First-principles data

Bi2In8Au (C2/m) / r²SCAN / spectral width of the indefinite-permittivity range: 0.00 eV / ⟨ε2^inter⟩ (800–2500 nm): 70